First-principles data

[r²SCAN] BaCaLa in #129, V_La^{×}, vs. pure elements, 24 atoms/cell: formation energy = 1.29 eV
[TASK] KTlSe3 in #36, Sn_Tl, 1/8 substitution: calculated widest gap near the Fermi level = 0.702 eV, calculated gap between filled and empty levels = 0.000 eV
[HISS+SOC] Cs2BaCd2Se4(010) surface in #12, 6.7 Å thick layer: calculated band gap = 1.45 eV
[r²SCAN] Cu9CoSb2 in P-3m1: formation energy = 0.15 eV per atom
[PET-OMAD-S (machine-learned potential)] Rh3Zn2Sb(11-20) surface in #164, 4.3 Å thick layer: surface energy = 1.36 J/m²
[EAM (force field)] Ag2CuAl2 in #166: elastic constant C44 = 28.13 GPa, Poisson's ratio (Hill average) = 0.357, longitudinal speed of sound in a polycrystal = 4.681 km/s, transverse speed of sound in a polycrystal = 2.208 km/s, elastic Debye temperature = 294.3 K
[r²SCAN+SOC] TiTa(100) surface in #65, 4.6 Å thick layer (remark: doubtful): density of states within about 0.2 eV of the Fermi level = 1.639 states/eV per atom
[r²SCAN] TiMo6CrN8 in P-1: lattice constant a = 2.842 Å, lattice constant b = 4.912 Å, lattice constant c = 11.49 Å
[r²SCAN+D3(BJ)] HfPt4S4Se6 in #12, two-dimensional structure, 1L: formation energy = -0.63 eV per atom
[PBEsol] ScHfCo4 in #216, V_Co^{×}, vs. pure elements, 24 atoms/cell (remark: doubtful: the cells may be in different spin or electronic states, so their differences needn't come from the stated change): formation energy = 2.51 eV
[r²SCAN] BaZnOS in P3m1, (11-20) surface, 6.0 Å film: surface energy = 0.52 J/m²
[r²SCAN] TiV2Cr in P4/mmm, (110) surface, 4.1 Å film: surface energy = 2.41 J/m²
[BEEF-vdW] Ga3PAs2 in #6, Ga_As^{×} (site 2 of 4), vs. pure elements, 24 atoms/cell (remark: doubtful): formation energy = 1.56 eV
[PBEsol] YGe2TaO8 in #119, V_Ge^{×} (site 1 of 2), vs. pure elements, 36 atoms/cell: formation energy = 10.78 eV
[HSE06] LaYSc2O8 in Cm: calculated band gap = 5.19 eV
[MS-B86bl] Zr5In in #189: density of states within about 0.4 eV of the Fermi level = 0.992 states/eV per atom
[PBEsol] SrRh2SiGe in #107, V_Si^{×}, 25 atoms/cell: density of states within about 0.4 eV of the Fermi level = 0.417 states/eV per atom
[r²SCAN+SOC] Ti2Ta2Zn(001) surface in #69, 11.0 Å thick layer: density of states within about 0.2 eV of the Fermi level = 1.125 states/eV per atom
[vdW-DF-cx] Ca5Ir3S4O8 in Amm2 (remark: doubtful): largest spin moment on one atom = 0.181 μB
[rev-vdW-DF2] LaYAgZn in #99, Ag_i^{×}, vs. pure elements, 32 atoms/cell (remark: doubtful: it includes the strain energy of another functional's geometry): formation energy = 1.61 eV
[PBEsol] CoCuAgAl2 in #63: net magnetic moment = 0.32 μB per atom
[r²SCAN] ordered Ta0.5Nb2.5GaN in #38: bulk modulus = 223 GPa
[r²SCAN] SrLa4Pt4(100) surface in #87, 19.1 Å thick layer: calculated band gap = 0.00 eV
[HSE06] HfTaSi2C4(11-20) surface in #156, 6.5 Å thick layer: electron affinity = 2.99 eV